First-principles data

Compound  Symmetry  Case  Method  Remark  Result
YRuPO  #129  -  phonons alone in PBEsol, at 300 K  -  mean free path of electrons at 300 K 6.0 nm
Pt3Sb2  #72  -  r2SCAN, for the best-conducting or the mean polarisation  -  energy of the lowest plasmon for the best-conducting or the mean polarisation 16.48 eV
yttrium fluoroselenide (YSeF)  #187  temperature: 300, bands: hse06, carriers: holes, doping: 19  strained cells' levels (r2SCAN, without spin-orbit coupling)  -  holes' deformation potential 4.4 eV
Li2MgSb  F-43m  -  DFT (r2SCAN)  the magnetic order is undecided  net moment 0.20 μB/atom
AgSnTeI  #156  -  HSE06 with spin-orbit coupling  -  excess of the least direct gap over the band gap with spin-orbit coupling in HSE06 0.10 eV; valley splitting of the valence edge in HSE06 0.000 meV
Ta2NiH2  I-4  -  DFT (r2SCAN)  the magnetic order is undecided  net moment 0.11 μB/atom
Tm2UO6  #71  -  DFT (r2SCAN)  -  volume 12.0 Å³/atom
rock-salt indium monoselenide  #225  -  r2SCAN+rVV10  -  volume 24.8 Å³/atom